[r2SCAN+rVV10] Pb3Rh2Se3 (space group R-3): formation energy = -0.41 eV per atom
[r2SCAN] NaMg₅B₁₀C₂ (space group Amm2, orthorhombic): formation energy = -0.12 eV per atom
[r2SCAN] Sc4N3 (space group C2/m): formation energy = -1.88 eV per atom
[rev-vdW-DF2] Sb₆Te₁₃ (space group R3̄m, rhombohedral): formation energy = -0.06 eV per atom
[r2SCAN] GeSe (space group R3m): formation energy = -0.17 eV per atom; vs observed: GeSe (Pnma): formation enthalpy -50.3 kJ/mol (298.15 K)
[r2SCAN] CuAlSi₂As₄ (space group Pc, monoclinic): formation energy = -0.23 eV per atom
[r2SCAN] Cr2BeSiB2 (space group Amm2): formation energy = -0.35 eV per atom
[r2SCAN] W₅Mo₄Re₃C₁₂ (space group Amm2, orthorhombic): formation energy = -0.13 eV per atom
[r2SCAN] Zn₄Be₃Si₃O₁₃ (space group P4̄3n, cubic): formation energy = -2.53 eV per atom
[HSE06] calcium antimonide (Ca₃Sb₂) (space group P312, trigonal): formation energy = -1.11 eV per atom; vs observed: Ca3Sb2 (hexagonal, P-3m1): formation enthalpy -728 kJ/mol (298 K)
[r2SCAN] Ti₅ZnB₃N₂ (space group Cmcm, orthorhombic): formation energy = -1.22 eV per atom
[r2SCAN] divanadium carbide (V₂C) (space group P3̄m1, trigonal): formation energy = -0.56 eV per atom; vs observed: V2C (phase not stated): formation enthalpy -146 kJ/mol (298 K)
[HSE06+D3] CaZrGeO₅ (space group C2/c, monoclinic): formation energy = -2.90 eV per atom
[r2SCAN+D4] Hf₂CBr₂ (space group P3̄m1, trigonal): formation energy = -1.38 eV per atom
[r2SCAN+rVV10] MgSb2I2 (space group R-3m): formation energy = -0.69 eV per atom
[r2SCAN] La6Ga24Sb29 (space group P-3m1): formation energy = -0.46 eV per atom